r2SCAN gives tetragonal C1 In2 K1 Sb1 [P4mm] ((001) biaxial strain, ε = +1.5%) (remark: doubtful) a density of states within about 0.2 eV of the Fermi level of 0.295 states/eV per atom and an energy relative to the unstrained cell of 2.312 meV/atom.
r2SCAN gives tetragonal lanthanum silver antimonide LaAgSb$_{2}$ [P4/nmm] a density of states within about 0.2 eV of the Fermi level of 0.231 states/eV per atom.